Calculated properties

We ran r²SCAN on substitutional Sb on the Ge site (SbGe) in Cu2HgGeSe3Te (Cm) (1 out of 4) and found that its unit-cell edge length a is 8.345 Å, its lattice parameter b is 8.360 Å, its c-axis lattice parameter is 7.107 Å, its average distance from the dopant site to its 4 nearest neighbors is 2.728 Å and its per-atom volume change ΔV/V0 is 1.959 %.
When Na2CdSnS4 (I-4) is calculated with r²SCAN, the unit-cell edge length a is 6.447 Å and the c-axis lattice parameter is 10.29 Å.
When BaPdI4O12 (P1) is calculated with HSE, the unit-cell edge length a is 5.965 Å, the lattice parameter b is 7.443 Å and the c-axis lattice parameter is 8.156 Å.
We ran r²SCAN on GaAl3N2P2 (P3m1) and found that its unit-cell edge length a is 3.503 Å, its c-axis lattice parameter is 11.54 Å, its ρ_calc is 3.259 g/cm^3, its average nearest-neighbor distance ⟨dNN⟩ is 2.063 Å and its shortest interatomic distance is 1.895 Å.
We ran r²SCAN on CrIr5 (P4/mmm) and found that its unit-cell edge length a is 2.700 Å and its c-axis lattice parameter is 11.33 Å.
When Sr5In3 (Fmmm) is calculated with r²SCAN, the unit-cell edge length a is 12.44 Å, the lattice parameter b is 12.45 Å and the c-axis lattice parameter is 16.43 Å.
When Mg2FeO4 (I41/amd) is calculated with GGA-PBEsol, the unit-cell edge length a is 5.875 Å and the c-axis lattice parameter is 8.315 Å.
When substitutional Sr on the Ba site (SrBa) (site 1 of 2) in 6H-barium ruthenate (1 out of 6) is calculated with r²SCAN, the unit-cell edge length a is 5.698 Å, the c-axis lattice parameter is 13.94 Å, the average distance from the dopant site to its 12 nearest neighbors is 2.831 Å and the per-atom volume change ΔV/V0 is -1.053 %.
We ran r²SCAN on substitutional Cl on the S site (ClS) (site 1 of 2) in ordered Hg0.5Zn0.5S (Pna21) (1 out of 16) and found that its unit-cell edge length a is 6.908 Å, its lattice parameter b is 8.062 Å, its c-axis lattice parameter is 6.611 Å, its average distance from the dopant site to its 4 nearest neighbors is 2.750 Å and its per-atom volume change ΔV/V0 is 2.207 %.
When Sn3Ge4 (P1) is calculated with r²SCAN, the unit-cell edge length a is 4.283 Å, the lattice parameter b is 9.632 Å and the c-axis lattice parameter is 10.47 Å.
We ran r²SCAN on substitutional Tl on the In site (TlIn) (site 2 of 2) in KInBr3 (P-3) (1 out of 8) and found that its unit-cell edge length a is 8.595 Å, its c-axis lattice parameter is 10.88 Å, its average distance from the dopant site to its 4 nearest neighbors is 2.748 Å and its per-atom volume change ΔV/V0 is 0.094 %.
When substitutional Ni on the Pd site (NiPd) in PdCu7 (Fm-3m) (1 out of 4) is calculated with r²SCAN, the unit-cell edge length a is 7.223 Å, the average distance from the dopant site to its 12 nearest neighbors is 2.508 Å and the per-atom volume change ΔV/V0 is -1.433 %.